Simulation summary

Compound, System, Theory, Theoretical band gap [eV]
In2GaSe4, "sheet, two layers, parallel, Se over In", rev-vdW-DF2, 0.00